With HSE06-D3(BJ)//r2SCAN+rVV10, we obtain for the reaction Al(PMe3)2* + 3 F* → Al vacancy + AlF3(PMe3)2(g) at a top Al atom (originally bonded to 3 F and 3 O) on (0001) surface of fluorinated α-Al2O3, 10.2 F atoms/nm² (on a reconstructed surface, cell area 1.37 nm²) (remark: not checked against measurements; a state may be metastable; the starting site has a lower form; the surface has many rebuilt forms, and lower ones may exist) a desorption energy of the etch product of 4.76 eV.
Calculations on the reaction HfCl3* + F* → Hf vacancy + HfFCl3(g) at a top Hf atom (originally bonded to 6 F) on HfF4(100) (1.52 nm² cell) with rev-vdW-DF2//r2SCAN+rVV10 (remark: not checked against measurements; a state may be metastable) yield a desorption energy of the etch product of 2.08 eV.
Calculations on the reaction Al(NH3)* + 3 F* → Al vacancy + AlF3(NH3)(g) at a top Al atom (originally bonded to 4 F and 2 O) on AlOF (amorphous) (on a reconstructed surface, cell area 1.39 nm²) with RPBE//r2SCAN+rVV10 (remark: not checked against measurements; a state may be metastable; one site of one small amorphous model) yield a desorption energy of the etch product of 2.06 eV.
With ωB97M-V//r2SCAN+rVV10, we obtain for the reaction Zn(PMe3)2* + 2 Cl* → Zn vacancy + ZnCl2(PMe3)2(g) at a top Zn atom (originally bonded to 4 Cl) on δ-ZnCl2(100) surface (1.82 nm^2 surface supercell) (remark: not checked against measurements; a state may be metastable) a desorption energy of the etch product of 2.38 eV.
With ωB97M-V//r2SCAN+rVV10, we obtain for the reaction Zr(NMe2)4* → Zr vacancy + Zr(NMe2)4(g) at a top Zr atom (originally bonded to already come out onto the surface, 6.4 Å from its site, and has 6 F) on fluorinated (-111) facet of m-ZrO2 carrying 18.0 F per square nanometre (on a reconstructed surface, cell area 1.33 nm²) (remark: not checked against measurements; a state may be metastable; includes a rearrangement of the surface; the surface has many rebuilt forms, and lower ones may exist; the surface is metastable, as it has a lower form) a desorption energy of the etch product of 3.67 eV.
Calculations on the reaction In(HCOO)3* → In vacancy + In(HCOO)3(g) at a top In atom (originally bonded to 3 O and 3 F) on fluorinated (111) facet of bixbyite In2O3 carrying 3.4 F per square nanometre (1.78 nm^2 surface supercell) with HSE06-D3(BJ)//r2SCAN+rVV10 (remark: not checked against measurements; a state may be metastable) yield a desorption energy of the etch product of 4.99 eV.
With HSE06-D3(BJ)//r2SCAN+rVV10, we obtain for the reaction Al(C2H5)2* + F* → Al vacancy + AlF(C2H5)2(g) at a top Al atom (originally bonded to 5 F) on AlF3 (amorphous) (1.39 nm^2 surface supercell) (remark: not checked against measurements; a state may be metastable; one site of one small amorphous model) a desorption energy of the etch product of 2.94 eV.
Calculations on the reaction Co(OCH3)2* → Co vacancy + Co(OCH3)2(g) at a top Co atom (originally bonded to 5 Cl) on (10-14)-oriented CoCl2 surface (1.49 nm^2 surface supercell) with rev-vdW-DF2//r2SCAN+rVV10 (remark: not checked against measurements) yield a desorption energy of the etch product of 2.60 eV.
Calculations on the reaction ZnH2* → Zn vacancy + ZnH2(g) at a top Zn atom (originally bonded to 4 F and 1 O) on surface-fluorinated wurtzite ZnO(10-10), θ(F) = 11.9 nm⁻² (1.34 nm^2 surface supercell) with HSE06-D3(BJ)//r2SCAN+rVV10 (remark: not checked against measurements; a state may be metastable; the surface is metastable, as it has a lower form) yield a desorption energy of the etch product of 1.94 eV.
With RPBE//r2SCAN+rVV10, we obtain for the reaction CuCl(NH3)* → CuCl(NH3)(g) at the added Cu atom (originally bonded to 3 Cu) on Cu(111) + adatom (1.37 nm^2 surface supercell) (remark: not checked against measurements; a state may be metastable) a desorption energy of the etch product of 0.64 eV.
With r2SCAN+rVV10, we obtain for the reaction LaH* + 2 F* → La vacancy + LaHF2(g) at a top La atom (originally bonded to 9 F) on (0001)-oriented LaF3 surface (1.33 nm^2 surface supercell) (remark: not checked against measurements) a desorption energy of the etch product of 6.51 eV.
With rev-vdW-DF2//r2SCAN+rVV10, we obtain for the reaction Ni(CH3COO)* + Cl* → Ni vacancy + NiCl(CH3COO)(g) at a top Ni atom (originally bonded to 5 Cl) on (10-14)-oriented NiCl2 surface (1.44 nm^2 surface supercell) (remark: not checked against measurements) a desorption energy of the etch product of 2.71 eV.
With HSE06-D3(BJ)//r2SCAN+rVV10, we obtain for the reaction Hf(HCOO)* + 3 F* → Hf vacancy + HfF3(HCOO)(g) at a top Hf atom (originally bonded to already come out onto the surface, 6.3 Å from its site, and has 6 F) on fluorinated (-111) facet of m-HfO2 carrying 18.3 F per square nanometre (on a reconstructed surface, cell area 1.31 nm²) (remark: not checked against measurements; the surface has many rebuilt forms, and lower ones may exist; the surface is metastable, as it has a lower form) a desorption energy of the etch product of 2.90 eV.
With r2SCAN+rVV10, we obtain for the reaction Sn(acac)* + 3 F* → Sn vacancy + SnF3(acac)(g) at a top Sn atom (originally bonded to 6 F) on (001)-oriented SnF4 surface (1.65 nm^2 surface supercell) (remark: not checked against measurements) a desorption energy of the etch product of 4.65 eV.
Calculations on the reaction RhCl2(CO)2* → RhCl2(CO)2(g) at the added Rh atom (originally bonded to 3 Rh) on Rh(111) + adatom (1.55 nm^2 surface supercell) with rev-vdW-DF2//r2SCAN+rVV10 (remark: not checked against measurements; its electronic state is in doubt; r2SCAN+rVV10's magnetism here may be an artefact) yield a desorption energy of the etch product of 5.04 eV.
With HSE06-D3(BJ)//r2SCAN+rVV10, we obtain for the reaction Pd(CO)* + 2 Cl* → Pd vacancy + PdCl2(CO)(g) at a top Pd atom (originally bonded to 4 Cl) on alpha-PdCl2(110) (1.55 nm^2 surface supercell) (remark: not checked against measurements) a desorption energy of the etch product of 3.91 eV.
With HSE06-D3(BJ)//r2SCAN+rVV10, we obtain for the reaction GaCl* + 2 F* → Ga vacancy + GaF2Cl(g) at a top Ga atom (originally bonded to 3 F and 2 O) on fluorinated β-Ga2O3 (010) surface with an F coverage of 11.6 nm⁻² (1.37 nm^2 surface supercell) (remark: not checked against measurements; the surface is metastable, as it has a lower form) a desorption energy of the etch product of 4.41 eV.
Calculations on the reaction Mg(PMe3)* + 2 F* → Mg vacancy + MgF2(PMe3)(g) at a top Mg atom (originally bonded to 5 F) on (110)-oriented MgF2 surface (1.58 nm^2 surface supercell) with ωB97M-V//r2SCAN+rVV10 (remark: not checked against measurements) yield a desorption energy of the etch product of 6.30 eV.
Calculations on the reaction Zr(CO)* + 4 F* → Zr vacancy + ZrF4(CO)(g) at a top Zr atom (originally bonded to already come out onto the surface, 6.4 Å from its site, and has 6 F) on fluorinated (-111) facet of m-ZrO2 carrying 18.0 F per square nanometre (on a reconstructed surface, cell area 1.33 nm²) with ωB97M-V//r2SCAN+rVV10 (remark: not checked against measurements; a state may be metastable; the surface has many rebuilt forms, and lower ones may exist; the surface is metastable, as it has a lower form) yield a desorption energy of the etch product of 2.81 eV.
With HSE06-D3(BJ)//r2SCAN+rVV10, we obtain for the reaction HfH2* + 2 F* → Hf vacancy + HfH2F2(g) at a top Hf atom (originally bonded to 6 F) on amorphous HfF4 (1.39 nm² cell) (remark: not checked against measurements; one site of one small amorphous model) a desorption energy of the etch product of 3.13 eV.
With HSE06-D3(BJ)//r2SCAN+rVV10, we obtain for the reaction Sc(Me2amd)* + 2 F* → Sc vacancy + ScF2(Me2amd)(g) (Me2amd = N,N'-dimethylacetamidinate) at a top Sc atom (originally bonded to 5 F) on ScF3(100) at its fivefold site (1.62 nm² cell) (remark: not checked against measurements; the vacancy's form may be peculiar to r2SCAN+rVV10) a desorption energy of the etch product of 5.90 eV.
With RPBE//r2SCAN+rVV10, we obtain for the reaction Zr(CO)* + 4 F* → Zr vacancy + ZrF4(CO)(g) at a top Zr atom (originally bonded to 6 F) on β-ZrF4(-111) surface (1.80 nm^2 surface supercell) (remark: not checked against measurements) a desorption energy of the etch product of 0.23 eV.
With RPBE//r2SCAN+rVV10, we obtain for the reaction Ga(acac)2* + F* → Ga vacancy + GaF(acac)2(g) at a top Ga atom (originally bonded to 5 F) on GaF3 (amorphous) (1.39 nm^2 surface supercell) (remark: not checked against measurements; a state may be metastable; one site of one small amorphous model) a desorption energy of the etch product of 0.38 eV.
Calculations on the reaction Zn(HCOO)2* → Zn vacancy + Zn(HCOO)2(g) at a top Zn atom (originally bonded to 5 F) on ZnF2(110) (1.65 nm² cell) with HSE06-D3(BJ)//r2SCAN+rVV10 (remark: not checked against measurements; a state may be metastable) yield a desorption energy of the etch product of 3.68 eV.